{"formula": "MgCdSe2", "sg": "Pmn21", "xc": "AMSET (on r²SCAN's bands)", "μe in the photovoltaic cell [cm2/V·s]": 202.3, "hole mobility in the cell [cm2/V·s]": 17.7}